DFT results

HSE06 gives a (0001) slab of barium vanadium selenide (Ba3V2Se8) (R-3m) (terminated by Ba over 3 Se, from the bulk band edges) a VBM depth below vacuum of 4.18 eV.

r²SCAN gives a (110) slab of kesterite copper zinc tin sulphide (terminated by S over CuZn, from the bulk band edges) a VBM depth below vacuum of 5.68 eV. When Cu2ZnSnS4 (I-4) is measured, the ionisation energy is 5.28 eV (single crystal, XPS).

HSE06 predicts that the (10-14) surface of NaNdS2 (R-3m) (ending in NaNdS2 over NaNdS2, from the bulk band edges) (remark: 4f levels left out) has a VBM depth below vacuum of 5.72 eV.

HSE06 predicts that a (001) slab of yttrium hafnium oxide (Y4Hf3O12) (P-1) (terminated by 2 O over Hf, from the bulk band edges) has a VBM depth below vacuum of 7.80 eV.